DFT results

DFT-LDA gives substitutional Hf on the vanadium site (3-fold site) in V5B2Si (Fmmm) (1 of 20 replaced) a density of states within about 0.4 eV of the Fermi energy of 0.494 states/eV per atom.
GGA-PBE predicts that the (11-20) InAlGaP3 surface (P3m1) (4.0 Å thick film) has a VBM depth below vacuum of 5.7 eV.
GGA-PBEsol gives neutral antisite Cd on the Zn sublattice in SnZnCdO4 (Imma) (28-site supercell) a mean radial shift ⟨Δr⟩ of the defect's first neighbours (negative if inward) of 0.132 Å and a maximum host-atom displacement of 0.146 Å.
GGA-PBEsol predicts that a neutral Te monovacancy (site 5 of 6) in a sheet of BiSb3Te6 (20-site supercell) (remark: doubtful) has a VBM depth below vacuum of 4.8 eV.
HSE06@PBE gives the (11-20) MgGeO3 ilmenite surface (7.4 Å thick film) a VBM depth below vacuum of 8.4 eV.
DFT-LDA predicts that the (010) ZnGeN2 surface (P2_1/c) (15.9 Å thick film) has an electron affinity (EA) of 4.6 eV.
GGA-PBE gives a neutral Hf monovacancy in Al4HfBa (R3m) ((111)-oriented, in-plane biaxial strain of +1%, supercell size 24 atoms) a mean radial shift ⟨Δr⟩ of the defect's first neighbours (negative if inward) of 0.047 Å and a maximum host-atom displacement of 0.377 Å.
GGA-PBEsol predicts that ordered In0.6Ga0.4P0.4As0.6 (Imm2) has an average volume per atom of 25 Å³ per atom.
GGA-PBEsol gives HfSi2N4 (P21/m) a density of 5.641 g/cm³, an average nearest-neighbor distance ⟨dNN⟩ of 1.780 Å, a cell parameter a of 7.837 Å, a length of lattice vector b of 3.051 Å, a c-axis lattice parameter of 7.897 Å and a β (conventional cell) of 115.0 deg.
PBE+D3(BJ) gives neutral antisite Hg on the Se sublattice in ordered HgSe0.25S0.75 (P-43m) (32-site supercell) a computed E_gap (HOMO-LUMO) of 0.000 eV.
optB88-vdW gives CdYCsN2 (P222) an electron band mass of 0.30 m₀.
PET-OMAD-S (machine-learned potential) gives Ga2In2N3As (Cm) a polycrystalline longitudinal sound velocity of 4.943 km/s, a vt (polycrystal) of 2.483 km/s and a Debye temperature from elastic wave velocities of 329.9 K.